the Ir2Si-terminated MnP-type IrSi(101) / 4 atomic planes of hcp Ru(0001) / Ir2Si-terminated MnP-type IrSi(101) junction (bottom/middle/top, coincidence cell of 3:12:3 surface cells, strained by ≤ 2.8%, parallel close-packed rows, top and bottom leads aligned) was studied in DFT (r2SCAN) (remark: an idealized interface; a lower structure may exist), where its area-normalized net Bader charge of the bottom IrSi slab equals 0.3 e/nm², its Bader charge transfer per unit area, Ru (positive when the Ru donates electrons) equals -0.6 e/nm² and its net charge per unit area of the upper IrSi from Bader analysis equals 0.3 e/nm².